* NbW2 (Fd-3m), Y substituting for Nb, 1 in 8: r2SCAN lattice parameter a 7.525 Å, average distance from the dopant site to its 16 nearest neighbors 3.176 Å, relative change in mean atomic volume 1.598 %
* AlV7 (R-3m), substitutional Zn on the Al site (Zn_Al), 1 of 4 replaced: r2SCAN lattice parameter a 8.524 Å, c-axis lattice parameter 10.27 Å, average distance from the dopant site to its 14 nearest neighbors 2.797 Å, relative change in mean atomic volume -0.388 %
* ordered Mg0.5Cd0.5Se0.75Te0.25 (C2), substitutional Cu on the Cd site (Cu_Cd), 12.5% Cu-doped: r2SCAN lattice parameter a 13.54 Å, lattice parameter b 6.139 Å, c-axis lattice parameter 6.143 Å, average distance from the dopant site to its 4 nearest neighbors 2.491 Å, relative change in mean atomic volume -1.885 %
* ordered Sc2Sn0.5Ge0.5S (P2/m): PBEsol lattice parameter a 6.081 Å, lattice parameter b 3.715 Å, c-axis lattice parameter 7.224 Å, theoretical density 4.666 g/cm^3, nearest-neighbor distance averaged over all atoms 2.604 Å, mean Sn–neighbor distance (6 nearest neighbors) 2.885 Å
* CaWO4 (I41/a), Sb substituting for W, 12.5% Sb: r2SCAN lattice parameter a 5.248 Å, c-axis lattice parameter 11.31 Å, average distance from the dopant site to its 4 nearest neighbors 1.892 Å, relative change in mean atomic volume -0.130 %
* zinc-blende CdSe, substitutional Ti on the Cd site (Ti_Cd), 1 of 16 replaced: r2SCAN lattice parameter a 6.127 Å, average distance from the dopant site to its 4 nearest neighbors 2.582 Å, relative change in mean atomic volume -0.310 %
* Hg4BeSe5 (I-4), substitutional P on the Se site (P_Se) (next to 4 Hg), 5% P-doped: r2SCAN lattice parameter a 9.376 Å, c-axis lattice parameter 5.968 Å, average distance from the dopant site to its 4 nearest neighbors 2.448 Å, relative change in mean atomic volume -0.725 %
* RuV5Ge2 (P-4m2), substitutional Cu on the Ru site (Cu_Ru), 1 of 4 replaced: r2SCAN lattice parameter a 4.704 Å, c-axis lattice parameter 4.763 Å, average distance from the dopant site to its 14 nearest neighbors 2.758 Å, relative change in mean atomic volume 0.043 %